Simulation summary

Compound	Symmetry	Theory	Remark	Mixing enthalpy with respect to Fm-3m AgCl and Fm-3m AgI [meV atom⁻¹]
ordered AgI0.5Cl0.5	P4/mmm	HSE	doubtful: it includes the strain energy of another functional's geometry	18.88
ordered AgI0.25Cl0.75	Pm-3m	PET-OMAD-S (machine-learned potential)	doubtful: the cell and its end members may not have kept one structure	20.46